Calculated properties

PBEsol+D3(BJ) predicts that alpha-B2O3 [P3121] (started as P31) has a formation energy of -2.50 eV atom⁻¹. In the lab, B2O3 (P3121) shows a formation enthalpy of -1272.8 kJ/mol (hexagonal, 298 K).

DFT-PBEsol gives Fe2Co3In [No. 12] a formation energy of 0.12 eV atom⁻¹.